Simulation summary

According to PBEsol + Landauer transport, aluminum incorporated on the nickel sublattice at the 35.4° asymmetric Σ27 boundary joining the (1 -4 1) and (-11 -4 5) faces of two CsCl-type NiAl grains (lowest-energy of the configurations sampled, 1.92 antisite atoms nm⁻²) (remark: the same calculation in r2SCAN missed its lab check on pure metals' clean boundaries) has a RA of 0.651 fΩ m², a mean electron reflection probability for incidence from the (1 -4 1) grain of 39.1 %, a mean electron reflection probability for incidence from the (-11 -4 5) grain of 40.6 % and a Landauer G/A of 0.6128 ×10¹⁵ S/m².